Computed values

crystal	space group	theory	result
PbTiAlSnO6	Pm	PBEsol	mean interatomic distance between titanium and its 5 nearest neighbouring atoms 1.901 Å; mean interatomic distance between aluminum and its 5 nearest neighbouring atoms 1.888 Å
monoclinic Zr2Ti2MoC4	Cm	r2SCAN	mean interatomic distance between titanium and its 5 nearest neighbouring atoms 2.225 Å; mean interatomic distance between zirconium and its 5 nearest neighbouring atoms 2.270 Å